Simulation summary

At the LDA level, Sb at the Se position (site 3 of 4) in Li2ZnGeSe4 [Pc] (substitution level 1/16) shows a theoretical gap between filled and empty levels of 0.218 eV. According to HSE06, a neutral native Lu interstitial in Lu3AlO6 [R-3] (40-atom host supercell) has a theoretical widest gap near the Fermi level of 3.617 eV, a theoretical gap between filled and empty levels of 1.825 eV, a net spin moment of the cell of 1 μB and a largest spin moment on one atom of 0.119 μB. According to HSE06, ordered Sc0.625In0.375N [P2/m] has a theoretical widest gap near the Fermi level of 1.988 eV and a theoretical gap between filled and empty levels of 1.988 eV. At the r²SCAN+rVV10 level, the delafossite silver aluminate (10-10) surface [R-3m] (4.2 Å thick) shows a work function of 5.58 eV.